Simulation summary

[DFT (PBEsol)] NaMoO2 [R-3m]: D(E) averaged from about 0.2 eV below to about 0.2 eV above EF = 0.265 states/eV per atom, mean Fermi speed = 6.204 10⁵ m/s, G_VRH = 94.18 GPa, isotropic Young's modulus in the Voigt–Reuss–Hill (VRH) scheme = 238.0 GPa, elastic stiffness constant C11 = 329.4 GPa, elastic stiffness constant C12 = 110.0 GPa
[TPSSh] half-Heusler TaPtGa: theoretical electronic band gap = 1.50 eV
[r2SCAN+D3(BJ)-ATM] ScAlPAs [R3m] (remark: without LO-TO splitting): highest Γ-point phonon frequency = 428 cm^-1
[EAM (force field)] Mg2Pd2Al [Immm], +1% [001] uniaxial strain (remark: doubtful: it relaxed to a cell whose proportions differ from the given one's by over 8%; without LO-TO splitting): highest Γ-point phonon frequency = 303 cm^-1
[DFT-LDA] TaAl [P-6m2]: theoretical electronic band gap = 0.00 eV; vs experiment: TaAl (phase not stated): band gap = 0 eV (metallic, no gap)
[PET-OMat-S (machine-learned potential)] Ti4TaIr3 [I4/mmm]: volume per atom = 15.4 Å3/atom
[evGW0@PBEsol] NaInGeO4 [I-4]: theoretical smallest valence-to-conduction band gap at the same k-point = 5.085 eV
[DFT (PBEsol)] LaMnGe [P4/nmm]: E_form = -0.46 eV/atom
[HISS] Co4NiPtGa6 [I4/mmm], at 15 gigapascals: volume per atom = 11.2 Å3/atom
[vdW-DF-C09] SnHfTa2S8 [P2/m]: D(E) averaged from about 0.4 eV below to about 0.4 eV above EF = 0.365 states/eV per atom
[DFT (PBEsol)] Si3Ge11 [R3m]: incompressibility = 73 GPa
[HSEsol] Pb3Zn2HgTe6 [C2/m]: D(E) averaged from about 0.4 eV below to about 0.4 eV above EF = 0.148 states/eV per atom
[r2SCAN+SOC] MoPt3 [Pmmn]: D(E) averaged from about 0.2 eV below to about 0.2 eV above EF = 0.684 states/eV per atom
[HSE03+SOC] FrYO2 [P63/mmc]: frequency of the lowest Γ-point optical mode (negative values denote imaginary frequencies) = 32.16 cm^-1
[SevenNet-l3i5 (machine-learned potential)] YHfN [P-6m2]: volume per atom = 17.9 Å3/atom
[hybrid DFT (HSE06)] AgCuGa2O4 [P-6m2]: frequency of the lowest Γ-point optical mode (negative values denote imaginary frequencies) = 43.10 cm^-1
[B3PW91] GaAl3As3Sb [P3m1]: theoretical smallest valence-to-conduction band gap at the same k-point = 1.278 eV
[vdW-DF-cx] ScAuO2 [R-3m]: reciprocal of the direction-averaged inverse hole effective mass = 0.368 m₀
[r2SCAN+SOC] SrCu [R-3m]: E_form = -0.08 eV/atom
[MS1] TiPtSi [P63mc]: D(E) averaged from about 0.2 eV below to about 0.2 eV above EF = 0.314 states/eV per atom, ΔE relative to F-43m = 25.57 meV/atom
[rVV10] TiSnPtS6 [R3], +2.4% biaxial strain in the (0001) plane: volume per atom = 21.7 Å3/atom
[optB88-vdW] Al2SnSi3O11 [P1]: average electron effective mass = 0.87 m₀
[PET-MAD-S 1.6+D3(BJ) (machine-learned potential)] B4N3P [Pm]: G_VRH = 247.8 GPa, isotropic Young's modulus in the Voigt–Reuss–Hill (VRH) scheme = 570.8 GPa, Voigt-Reuss-Hill Poisson ratio ν_VRH = 0.152, hardness (Vickers, empirical estimate) = 37.43 GPa, speed of sound (longitudinal, polycrystalline) = 13.49 km s⁻¹, transverse elastic wave velocity in the polycrystal = 8.644 km s⁻¹
[r2SCAN+D3(BJ)] NbOClBr2 [C2], -1.6% uniaxial strain along [100]: longest Nb bond length in the first coordination shell = 1.778 angstrom, average strain perpendicular to the loading direction = 0.144 %
[DFT (r2SCAN)] Bi2OS2 [Ibam], +3% [100]/[001] shear strain: mean nearest-neighbour distance = 2.435 angstrom, shortest Bi–neighbor distance in the first coordination shell = 2.296 angstrom, longest Bi bond length in the first coordination shell = 2.391 angstrom
[DFT (r2SCAN)] Ta3Mo3Sb2 [R32]: ρph(300 K) in the ab plane = 29.75 μΩ cm, e-ph resistivity at 300 K (I ∥ c) = 28.65 μΩ cm, λe-ph = 0.475, electron MFP at 300 K = 4.897 nm
[optB88-vdW] CoNi2 [I4/mmm]: theoretical electronic band gap = 0.00 eV
[PBEsol+DMFT] PbNbO3 [Pm-3m], in the BaNbO3 lattice: max. long-lived d moment (PM state) = 0.207 μ_B, maximum instantaneous local moment of a d shell = 1.491 μ_B, mass enhancement m*/m = 1.199
[DFT (PBEsol)] CsRbAu2Te2Se4 [C2], -0.5% [100] uniaxial strain (remark: without LO-TO splitting): highest Γ-point phonon frequency = 231 cm^-1
[DFT-LDA] SrCaSn3O8 [Cm]: E_form = -2.49 eV/atom
[DFT (PBEsol)] SrSnS2 [Pm]: volume per atom = 25.6 Å3/atom
[DFT (r2SCAN)] CaIn2Te4 [I4/m]: volume per atom = 37.9 Å3/atom